Computed values

Q: What does GFN1-xTB (tight binding) give for ordered AlP₀.₇₅As₀.₂₅ [Amm2, #38] (+1% biaxial strain in the (001) plane)?
A: The volume is 21.6 Å³/atom.

Task: estimate the PET-MAD-S 1.6 (machine-learned potential) result for TiMo₂Co₂Si₃ [Cmcm, #63].
Answer: volume 13.1 Å³/atom